DFT results

compound; system; method; average effective coordination number of Tm; average bond length of Tm [Å]; average effective coordination number of Hf; average bond length of Hf [Å]; average effective coordination number of Zr; average bond length of Zr [Å]
monoclinic Hf0.5Zr0.5O2, space group P21/c, doped with thulium (12.5% of cation sites) and containing 3.12% compensating oxygen vacancies; stress-free, one quasi-random Hf14Zr14Tm4O62 cell; r²SCAN+rVV10; 6.6; 2.256; 6.5; 2.118; 6.6; 2.136